Formula	Symmetry	System	Method	Remark	Result	experiment
Li2AgSb	Cmcm	-	HSE06@PBE	-	calculated minimum direct band gap 0.577 eV	-
TaNbC2	P-6m2	(11-20) surface, 7.8 Å thin film	PW91	-	density of states within about 0.2 eV of the Fermi energy 0.669 states/eV per atom	-
Cu5Al	P2/m	-	DFT-PBE	-	density of states within about 0.4 eV of the Fermi energy 0.316 states/eV per atom	-
FeCoB	Fmmm	(110) surface, 3.6 Å thin film	DFT-PBEsol	-	density of states within about 0.2 eV of the Fermi energy 0.822 states/eV per atom; spin polarization near EF -44.32 %; highest spin moment of any atom 2.341 μB	-
hcp Ag	P63/mmc	(0001) surface, 21.1 Å thin film	DFT (LDA)	doubtful: it includes the strain energy of another functional's geometry	surface formation energy 1.2 J/m²	Ag (Fm-3m): mean surface energy 1.14 J/m² (crystal-vapour)
Mo3CrN4	P-6m2	(11-20) surface, 7.0 Å thin film	DFT-r2SCAN	doubtful	surface formation energy 2.5 J/m²	-
petříčekite (CuSe2)	-	(100) surface, 10.1 Å thin film	DFT-PBE	-	density of states within about 0.2 eV of the Fermi energy 0.618 states/eV per atom	-
KSbS2	C2/c	(001) surface, 11.9 Å thin film	PET-MAD-S 1.6 (machine-learned potential)	-	surface formation energy 0.2 J/m²	-
PbSn2SSe2	P-3m1	-	DFT-PBEsol	-	frequency of the lowest Γ-point optical mode (negative values denote imaginary frequencies) 39.77 cm-1	-
GaAl3O6	R3	Si on the Al site (site 1 of 3), 1 in every 12 substituted	DFT-PBE	doubtful: it includes the strain energy of another functional's geometry	substitutional energy 4.2 eV	-
HfTaSi	Amm2	(010) surface, 3.5 Å thin film	DFT-PBE	-	density of states within about 0.2 eV of the Fermi energy 0.979 states/eV per atom	-
SiGe5N8	Pm	C substituting for N (site 5 of 8), 1 in 16	DFT-PBE	-	total spin magnetic moment of the cell 1 μB; highest spin moment of any atom 0.434 μB	-
antifluorite Li2Se	-	-	DFT-PBE	-	lattice constant a 6.006 Å; crystal density 2.846 g/cm^3; average nearest-neighbor distance 2.601 Å; mean bond length at the Li site for 4-fold coordination 2.601 Å	a = 6.017 Å (antifluorite), density 2.83 g/cm³ (fluorite, X-ray)
InGaAl2N4	Cm	(010) surface, 8.1 Å thin film	PBE+D3(BJ)	-	electron affinity 4.0 eV	-
SrPd2As2	I4/mmm	-	DFT-PBEsol	-	cell volume per atom 19 Å3/atom	-
Ge4Si3C3	Cm	-	GFN1-xTB (tight binding)	-	density of states within about 0.4 eV of the Fermi energy 0.185 states/eV per atom	-
InAlSb2	I-42d	(110) surface, 9.0 Å thin film	PW91	-	ionization potential 4.8 eV	-
HfZrO4	Pc	neutral O monovacancy (site 1 of 4), 24-atom cell, chemical potentials of the pure elements	DFT-r2SCAN	-	E_f 6.9 eV	-
AlSb	F-43m	(110) surface, 11.0 Å thin film	DFT-PBE	-	ionization potential 4.8 eV	ionisation energy 5.15 eV (single crystal, (110) face, photoelectric threshold)
WMoSe3Te	P3m1	neutral Se-on-W antisite defect, 24-site supercell	revPBE	-	calculated energy separation between the highest filled and lowest empty states 0.000 eV	-
CaWO4	I41/a	-	HSE06@PBE	-	calculated largest spacing between adjacent energy levels near the Fermi level 5.955 eV; calculated energy separation between the highest filled and lowest empty states 5.955 eV	-
SnPbS2	P4/mmm	(110) surface, 5.8 Å thin film	DFT-r2SCAN	-	calculated bandgap energy 1.7 eV	bulk SnPbS2 (Pnma): optical gap 1.05 eV
EuGaAl2As	P3m1	(11-20) surface, 6.3 Å thin film	DFT-PBEsol	-	highest spin moment of any atom 6.759 μB	-
orthorhombic MgSiN2	Pna21	(100) surface, 5.3 Å film	PBE+D3	doubtful: it includes the strain energy of another functional's geometry	surface formation energy 2.2 J/m²	-
Si5GeN8	Pm	neutral Ge-on-Si antisite defect (site 2 of 5), 42-site supercell	DFT-PBE	-	mean radial displacement of the defect's first coordination shell (positive outward) 0.086 Å; largest displacement of a host atom 0.098 Å	-
Si2GeO6	C222	-	DFT (LDA)	-	calculated bandgap energy 4.3 eV	-
Pb3Se2Te	C2/m	-	DFT-r2SCAN	-	calculated minimum direct band gap 0.843 eV	-
ZrTi3O8	C222	-	LDA+U	-	electron effective mass m* 0.69 m_e	-
CoNiSi2	Pmm2	-	DFT-PBE	-	lattice constant a 2.910 Å; lattice parameter b 3.321 Å; unit-cell edge length c 4.745 Å; crystal density 6.293 g/cm^3; average nearest-neighbor distance 2.355 Å; closest atom–atom distance 2.348 Å	-
Ta2WCo9	R3m	-	RPBE	-	density of states within about 0.4 eV of the Fermi energy 0.932 states/eV per atom	-
antifluorite Mg2Ge	Fm-3m	(111) surface, 11.0 Å thin film	WC	-	calculated bandgap energy 0.5 eV	bulk Mg2Ge (antifluorite, Fm-3m): band gap 0.54 eV (298 K, indirect)
PdNiGeSi	Pmn21	(100) surface, 6.9 Å thin film	DFT-PBEsol	-	work function Φ 4.6 eV	-